Calculated properties

| formula | symmetry | functional | result |
|---|---|---|---|
| Ca2CdMgS4 | P4/mmm, tetragonal | r2SCAN+rVV10 | volumetric mass density 3.42 g/cm³; formation energy ΔEcp relative to the most competing phases 68 meV/atom; cohesive energy per atom 4.28 eV/atom |
| Ag32O32PoS8Te7 | R3, rhombohedral | r2SCANh | volumetric mass density 6.61 g/cm³; formation energy ΔEcp relative to the most competing phases -2 meV/atom |